First-principles data

GGA-PBEsol run on TaNbCN (space group Cm) finished: electronic density of states near the Fermi level (within about 0.4 eV) = 0.383 states/eV per atom
DFT-LDA run on Hf2Pt3S2Se8 (space group P-3m1) finished: electronic density of states near the Fermi level (within about 0.4 eV) = 0.178 states/eV per atom
DFT-LDA run on ZrTi5N6 (space group C2/m), +1% strain applied along the [100] axis finished: electronic density of states near the Fermi level (within about 0.4 eV) = 0.412 states/eV per atom
r2SCAN meta-GGA run on VSnS4 (space group P2/m) (remark: not the ground state) finished: electronic density of states near the Fermi level (within about 0.4 eV) = 0.410 states/eV per atom, maximum local spin moment = 1.070 μB
rSCAN run on TaMo2ReS8 (space group P-6m2) finished: electronic density of states near the Fermi level (within about 0.4 eV) = 0.372 states/eV per atom
GGA-PBEsol run on MgCu2O3 (space group P3m1) (remark: doubtful) finished: electronic density of states near the Fermi level (within about 0.4 eV) = 0.782 states/eV per atom
GGA-PBEsol run on BaCuF4 (space group Cmc21), -3% strain applied along the [001] axis finished: electronic density of states near the Fermi level (within about 0.4 eV) = 0.324 states/eV per atom, E_strain = 2.695 meV atom⁻¹, tension-positive uniaxial stress = -1.927 GPa
rev-vdW-DF2 run on Ge3Ga2Te6 (space group R3m) finished: electronic density of states near the Fermi level (within about 0.4 eV) = 0.317 states/eV per atom
WC run on YCo4B (space group P6/mmm), without spin polarization finished: electronic density of states near the Fermi level (within about 0.4 eV) = 1.427 states/eV per atom, ΔE vs. the FM-initialized calculation = 45.10 meV per Co atom
GGA-PBEsol run on HfTi2C3 (space group C2/m), +1% strain applied along the [100] axis (remark: doubtful: the k-mesh, or the interpolation on it, may be too coarse) finished: electronic density of states near the Fermi level (within about 0.4 eV) = 0.163 states/eV per atom
GGA-PBEsol run on LaRu3GeSi (space group P6/mmm) finished: electronic density of states near the Fermi level (within about 0.4 eV) = 0.860 states/eV per atom, ΔE vs. P-6c2 order = -4.919 meV atom⁻¹
PBE+D3(BJ) run on BiSbPI (space group P3m1) finished: electronic density of states near the Fermi level (within about 0.4 eV) = 0.397 states/eV per atom